Compound	Theory	Remark	200 °C forward rate constant, log10(k/s⁻¹)	300 °C forward rate constant, log10(k/s⁻¹)	400 °C forward rate constant, log10(k/s⁻¹)	log10 of the reverse reaction rate per site in s⁻¹ at unit coverages and 300 °C
cyclo[CH2CH2CH2CH2CH2CH2CH2CH]_ads → cyclo[CH2CH2CH2CH2CH2CH2CHCH]_ads + H_ads at the ruthenium (0001) surface	harmonic transition-state theory on rev-vdW-DF2	this method missed its lab check on barriers	12.4	12.5	12.7	5.3
loss of one H from SiHOC(CH3)(CHC(CH3)(O))* to form SiOC(CH3)(CHC(CH3)(O))* and H* on molybdenum (111)	harmonic transition-state theory on RPBE//rev-vdW-DF2	the barrier may be far too high, as the path may not begin at the reactant's lowest pose	10.1	10.7	11.1	7.8